First-principles data

When the complex formed by F in an interstitial position and antisite Si on the C sublattice (F_{i}–Si_{C}) in 4H-silicon carbide (4H polytype, charge 0, spin 1/2, on the hexagonal site of C, about Cs symmetry, nucleus: F with 4 Si at 1.90 to 2.07 Å, part of the defect, 1.9 Å from the atom with the most spin) is calculated with hybrid DFT (HSE06) (remark: this charge is never the stable one), the atomic spin population (Voronoi partitioning) is 0.073 electrons, the s-orbital spin population in the atom's PAW sphere is 0.004 electrons and the p contribution to the site's PAW-sphere spin magnetisation is 0.063 electrons. We ran RPBE//rev-vdW-DF2 on the surface reaction Si2H6* → SiH3SiH2* + H* over NiSi(111) (Ni/Si termination) at a Me-amd coverage of 1.9 per nm² (1.54 nm² cell, Me-amd: N,N'-dimethylacetamidinate) (remark: not checked against measurements; an adsorbed state may be short-lived; the layer rearranges into a higher form than its reference, and a lower one may exist; the search may have missed a lower arrangement of the layer) and found that its reaction energy E_rxn, non-interacting separate adsorbates is -1.84 eV. When the aqueous cleavage of the Si-O bond of SiF3-OSi(NH2)3 (a cluster model of silicon oxynitride) by HF (3 further explicit waters, etchant at 1 mol/L, associative path) is calculated with ωB97M-V/SMD//B3LYP-D4 (remark: this method missed its lab check), the ΔE‡_elec(gas) contribution to ΔG‡ (25 °C) is 64.3 kJ mol⁻¹, the implicit solvation contribution to the free energy barrier at 25 °C is -21.6 kJ mol⁻¹, the zero-point correction to the Gibbs free energy barrier at 25 °C is -10.4 kJ mol⁻¹, the thermal contribution to the activation enthalpy (excluding zero-point energy) at 25 °C is -3.0 kJ mol⁻¹ and the −TΔ‡S (25 °C) is 5.8 kJ mol⁻¹. We ran PBEsol on HSE06 geometries on the complex formed by H in an interstitial position and a Sc-on-Zr substitution (H_{i}–Sc_{Zr}) in monoclinic zirconia (space group P21/c) (charge +1, spin 1/2, about C1 symmetry, nucleus: Zr with 7 O at 2.02 to 2.29 Å, 2.18 Å from the atom with the most spin) (remark: a lower, rearranged state exists) and found that its e²qQ/h (⁹¹Zr) is 20.7 MHz and its atomic spin population (Voronoi partitioning) is -0.011 electrons. We ran DFT (PBEsol) on the band of the O-H stretch of OH bonded to two Hf (one mode per cell) at the reacting site after the step O-H* + MoO2Cl2 → O-MoO2Cl* + HCl on hydroxylated monoclinic HfO2(001), with 7.6 bridging OH per nm² (1.1 nm² cell) (remark: the product may have lower forms) and found that its average length of the stretching bonds is 0.970 angstrom. We ran HSE06 on r²SCAN geometries on an In atom (with a share of the trapped electrons; neighbours O at 2.12, 2.15 and 2.18 Å; nearest metal Zn at 2.76 Å; 1.23 Å from the defect) at an O vacancy (charge 0; the missing O was bonded to 2 In and 1 Zn; nearest metals In at 1.2 Å, In at 2.1 Å, Zn at 2.2 Å, Zn at 3.1 Å and In at 3.4 Å) in a-InZnO (In:Zn = 5:1) (remark: such values missed their lab check, which had only other elements; a learned potential made the glass) and found that its ¹¹⁵In nuclear quadrupole coupling constant (C_Q) is 206 MHz and its η (EFG) is 0.07. When gaseous Ti(OtBu) (name: (tert-butoxo)titanium) is calculated with B2GP-PLYP-D3(BJ)//ωB97X-D3(BJ) (remark: not checked against measurements; a ground state's spin is unsure; spin-contaminated; this method's vertical and adiabatic electronic energies are in an impossible order, so at least one is poor), the vertical ionization potential is 5.85 eV and the adiabatic ionisation energy to the rearranged cation is 6.00 eV. When N on Se's site in Zn4SeS3 (space group P-43m) (an ordered alloy, with the pure elements as reservoirs) is calculated with rev-vdW-DF2 with HSE06 band edges (remark: not checked against measurements), the midgap formation energy is 1.77 eV and the q minimizing the formation energy E_f(q) at EF = Eg/2 above the VBM is -1 e. When an ordered monolayer of the thiol C12H10S (R-SH → RS* + H*, R = biphenyl-4-yl, H* on a surface anion) on bare (10-10)-oriented AlN surface (3.24 × 10¹⁴ molecules/cm², 1 per cell) is calculated with optB88-vdW on rev-vdW-DF2 geometries (remark: not checked against measurements), the average reaction energy per adsorbate (uncoated surface and gas as reference, negative = favourable) is -4.05 eV. When the reaction Si-O + HBr → Si-Br + H-O of one molecule with one Si-O bond in glassy MgSiO3 (for one 1.64 Å Si–O bond chosen for a low-energy transition state, attacked Si bonded to 4 O, leaving O bonded to 2 Si and 1 Mg at 124° and 130° to that bond) is calculated with r²SCAN+rVV10 (remark: barely checked against measurements; a learned potential made the glass; other bonds change too; probably about 0.2 eV too low, to judge by coupled cluster on molecules; the search is unsure in glasses with a metal; includes the molecule's move from another atom, where it may react more easily), the activation barrier ΔE‡ referenced to the molecule's most stable precursor state at the bond is 0.96 eV. We ran DFT (r2SCAN) on the complex formed by a Zr-on-La substitution and an Al-on-La substitution (ZrLa–AlLa) in hexagonal lanthanum oxide (space group P-3m1) (charge +1, C1 but nearly Cs symmetry, local vibrational mode: the 4th highest of 4 found about its light atoms, mainly a stretch of O-Al) (remark: its lab check passed, but had no case like this) and found that its harm. freq. is 632 cm⁻¹ and its ω_harm (¹⁶O→¹⁸O, one O at 1.81 Å from defect Al) is 616 cm⁻¹. When platinum volume diffusion in crystalline fcc iridium is calculated with DFT (PBEsol) (remark: the same calculation in r2SCAN missed its lab check), the relative energy of substitutional Pt, referenced to the most stable Pt state there is 0.00 eV and the excess energy of the Pt_Ir–V_Ir defect complex over the most favorable Pt state there is 1.74 eV. We ran DFT (r2SCAN) on a vanadium-on-Ta substitution in TiTaN2 (space group I41/amd) (alloy with an ordered atomic arrangement) and found that its net Bader charge of vanadium is 1.48 e, its magnetic moment on the V atom is 1.60 Bohr magnetons, its relaxation volume ΔV_rel is -1.2 Å³ and its d_min(V-N) is 2.14 angstrom. When the ligand transfer F* + Sn(acac)2 → acac* + SnF(acac), which hands acac to a top Sn atom (originally bonded to 6 F) on (001) surface of SnF4 (surface area of 1.65 nm² per cell) is calculated with RPBE//r²SCAN+rVV10 (remark: r2SCAN+rVV10 missed its lab check on barriers; a higher saddle may lie on the way; the saddle covers only a later part of the step; the saddle covers only part of the step), the reverse reaction barrier with the products still adsorbed is 0.12 eV. We ran r²SCAN on r²SCAN+rVV10 geometries on the reaction Ge-Se + HF → Ge-F + H-Se of one molecule with one Ge-Se bond in glassy GeSe2 (min. found across such bonds) (remark: barely checked against measurements; a learned potential made the glass; probably about 0.2 eV too low, to judge by coupled cluster on molecules) and found that its TS energy (relative to the isolated molecule and bare glass) is 0.49 eV. We ran DFT (r2SCAN) on a Zn atom (bonded to 5 O; 3.84 Å from the defect) at an O vacancy (charge 0; the missing O was bonded to 3 In and 1 Ga; nearest metals Ga at 1.7 Å, In at 1.9 Å, In at 2.4 Å, In at 2.9 Å and In at 3.5 Å) in amorphous InGaZnO_x (In/Ga/Zn molar ratio 10/1/1) (remark: such values missed their lab check; a learned potential made the glass) and found that its ⁶⁷Zn quadrupole coupling C_Q (eQV_zz/h) is 15.3 MHz and its η (EFG) is 0.26. We ran r²SCAN+rVV10 on a ferroelectric o-phase (Pca21) ZrO2 (001) layer between two grounded W (110) contacts (8 cation planes thick, bcc W strained to fit the film, abrupt single-domain model, polarization counted from cubic fluorite, with 1/2 F added for each outermost cation at its top interface, polarized away from the top interface, at the interface that the polarization points toward) (remark: not checked against measurements) and found that its distance along the interface normal from the film's last cations to the 1st electrode layer is 2.55 angstrom, its buckling of the interfacial electrode plane is 0.34 angstrom, its Bader charge per unit area of the electrode half nearer the interface is 0.02 e/nm², its average Bader charge of the film's outermost O atoms is -1.27 e and its Δz_max of the film's O beyond its outermost cations is 0.92 angstrom. We ran binary-encounter-Bethe (BEB) theory on G0W0 levels//ωB97X-D3(BJ) on gaseous IrH(PF3) (name: hydrido(trifluorophosphine)iridium) (remark: not checked against measurements) and found that its total electron-impact ionization cross section at 50 eV is 13.2 Å², its total electron-impact ionization cross section at 70 eV is 14.1 Å², its total electron-impact ionization cross section at 100 eV is 14.1 Å², its total electron-impact ionization cross section at 200 eV is 11.8 Å², its total electron-impact ionization cross section at 500 eV is 7.31 Å² and its total electron-impact ionization cross section at 1000 eV is 4.53 Å². We ran r²SCAN with HSE06 band edges on a Cl-on-P substitution (ClP) in ordered Ga0.25Al0.75P (space group P-43m) (ordered alloy, chemical potentials referenced to the elemental phases) (remark: not checked against measurements) and found that its midgap formation energy is 0.73 eV and its q minimizing the formation energy E_f(q) at EF = Eg/2 above the VBM is 2 e. When lanthanum-doped rocksalt ZnO, dopant site fraction 4.17%, compensating cation-vacancy site fraction 2.08% (zero stress, one Zn45La2O48 special quasirandom structure (SQS)) is calculated with DFT (PBEsol) (remark: the same calculation in r2SCAN+rVV10 missed its lab check), the total energy difference with respect to the wurtzite phase is 204.5 meV per formula unit. When an O atom (bonded to 1 In and 2 Ga; 3.09 Å from the defect) at an O vacancy holding one H (charge -1; as H on metal; the missing O was bonded to 2 In and 1 Ga; nearest metals In at 1.6 Å, Ga at 1.8 Å, In at 2.5 Å, Ga at 3.1 Å and Ga at 3.3 Å) in a-InGaO (In:Ga = 1:2) is calculated with DFT (r2SCAN) (remark: not checked against measurements; a learned potential made the glass; metals trap two of the electrons, and in HSE06 such forms are almost never as stable as charge +1; without the cell's charged background, about 0.2 eV higher per unit of positive charge; with the core hole its sign may differ), the initial-state O 1s core-level binding energy shift relative to the O average in the defect-free film is -0.44 eV and the initial-state contribution to the O 1s binding energy shift, referenced to the same atom with no defect present is -0.04 eV. When an O atom (bonded to 2 In and 2 Ga; 3.05 Å from the defect) at interstitial H (charge -1; as a hydroxyl; nearest metals Ga at 2.4 Å, Ga at 2.7 Å, In at 2.7 Å, Ga at 2.8 Å and In at 3.2 Å) in amorphous In-Ga oxide (In:Ga = 1:5) is calculated with HSE06 on r²SCAN geometries (remark: such values missed their lab check; a learned potential made the glass; it may ionize in a larger cell; metals trap two of the electrons, and in HSE06 such forms are almost never as stable as charge +1), the electric quadrupole coupling constant C_Q of the O-17 nucleus is 3.00 MHz. When an O atom (bonded to 1 In and 3 Zn; to 1 In and 2 Zn without the defect; 3.09 Å from the defect) at an O vacancy holding one H (charge +1; as H on metal; the missing O was bonded to 1 In and 3 Zn; nearest metals In at 1.8 Å, Zn at 2.1 Å, Zn at 2.3 Å, Zn at 3.1 Å and Zn at 3.3 Å) in a-InZnO (In:Zn = 1:1) is calculated with HSE06 on r²SCAN geometries (remark: such values missed their lab check; a learned potential made the glass; includes a lasting rearrangement of the glass), the electric quadrupole coupling constant C_Q of the O-17 nucleus is -3.66 MHz. We ran r²SCAN+rVV10 on W(110) with 3.5 Cl atoms per nm² coadsorbed with a pre-existing (2×1) half monolayer of O in three-fold hollow sites (surface area of 1.13 nm² per cell) (remark: this method missed its lab check on level shifts) and found that its vacuum level relative to the Fermi level is 5.05 eV and its change in work function from the unmodified surface is -0.08 eV.